crystal  symmetry  case  method  result
trigonal ordered In0.25Ga0.75Se0.75S0.25  P3m1  -  r²SCAN with independent particles and vdW-DF-cx's gap  ion-clamped dielectric constant within the independent-particle approximation (IPA) 8.47; difference in optical absorption threshold between polarizations 1.09 eV
CaIn2S4  P-3m1  gap: own, wavelength: 589, thickness: 500  r²SCAN with independent particles and LDA's gap  ion-clamped dielectric constant within the independent-particle approximation (IPA) 6.38
ZnGeP2S6  R3  -  r²SCAN with independent particles and HSE06's gap  ion-clamped dielectric constant within the independent-particle approximation (IPA) 6.79; Abbe value 10.1; difference in optical absorption threshold between polarizations 0.02 eV; photovoltaic efficiency limit for an absorber thickness of 500 nm 2.5 %; α at λ = 589 nm 0.00 per μm
AuSbTe  C2/c  gap: own, wavelength: 589, thickness: 500  r²SCAN with independent particles and r²SCAN's gap  ion-clamped dielectric constant within the independent-particle approximation (IPA) 29.55
rhombohedral AuNa3Te2  R-3c  gap: own, wavelength: 589, thickness: 500  r²SCAN+rVV10 with independent particles and r²SCAN+rVV10's gap  ion-clamped dielectric constant within the independent-particle approximation (IPA) 5.80
tetragonal barium tetrafluorostannate  -  -  r²SCAN with independent particles and HSE06's gap  ion-clamped dielectric constant within the independent-particle approximation (IPA) 3.02; Abbe value 24.1; difference in optical absorption threshold between polarizations 0.59 eV; photovoltaic efficiency limit for an absorber thickness of 500 nm 0.0 %; α at λ = 589 nm 0.00 per μm
hexagonal Si10N13  P-6  -  r²SCAN+rVV10 with independent particles and HSE06's gap  ion-clamped dielectric constant within the independent-particle approximation (IPA) 4.05; Abbe value 49.6; difference in optical absorption threshold between polarizations 0.22 eV; α at λ = 589 nm 0.00 per μm
cubic lithium hexafluoroniobate  Fm-3m  gap: own, wavelength: 589, thickness: 500  r²SCAN with independent particles and r²SCAN's gap  ion-clamped dielectric constant within the independent-particle approximation (IPA) 2.37
Y4N2Te3  C2/m  -  r²SCAN with independent particles and r²SCAN's gap  ion-clamped dielectric constant within the independent-particle approximation (IPA) 8.51; difference in optical absorption threshold between polarizations 1.05 eV
rhombohedral tin thiohypodiphosphate  R-3  -  r²SCAN+rVV10 with independent particles and r²SCAN+rVV10's gap  ion-clamped dielectric constant within the independent-particle approximation (IPA) 8.62; difference in optical absorption threshold between polarizations 0.10 eV
tetragonal WSr3N4  P-42_1c  -  r²SCAN with independent particles and HSE06's gap  ion-clamped dielectric constant within the independent-particle approximation (IPA) 5.36; Abbe value 15.3; difference in optical absorption threshold between polarizations 0.10 eV; α at λ = 589 nm 0.00 per μm
cubic CsSnBr3  Pm-3m  -  r²SCAN+rVV10 with independent particles and HSE06's gap  ion-clamped dielectric constant within the independent-particle approximation (IPA) 6.53; difference in optical absorption threshold between polarizations 0.00 eV; α at λ = 589 nm 13.82 per μm
monoclinic Sr2Sb2O2Se3  C2/m  -  r²SCAN+rVV10 with independent particles and HSE06's gap  ion-clamped dielectric constant within the independent-particle approximation (IPA) 10.45; difference in optical absorption threshold between polarizations 1.11 eV; photovoltaic efficiency limit for an absorber thickness of 500 nm 27.4 %; α at λ = 589 nm 25.49 per μm
monoclinic RbK2TeO3F  Cm  gap: HSE06, wavelength: 532, thickness: 500  r²SCAN with independent particles and HSE06's gap  ion-clamped dielectric constant within the independent-particle approximation (IPA) 2.74
tetragonal UBa2O2I2F4  I4/mmm  -  an independent-particle absorption spectrum (r²SCAN, shifted to HSE06's gap)  ion-clamped dielectric constant within the independent-particle approximation (IPA) 3.24; Abbe value 27.5; difference in optical absorption threshold between polarizations 0.14 eV; calculated optical absorption edge minus bandgap 0.09 eV
SbO(AsO4)  P212121  -  an independent-particle absorption spectrum (r²SCAN+rVV10, shifted to HSE06's gap)  ion-clamped dielectric constant within the independent-particle approximation (IPA) 3.08; long-wavelength birefringence in the independent-particle approximation 0.022; long-wavelength refractive index (IPA) 1.76; Abbe value 41.2; difference in optical absorption threshold between polarizations 0.16 eV; calculated optical absorption edge minus bandgap 0.58 eV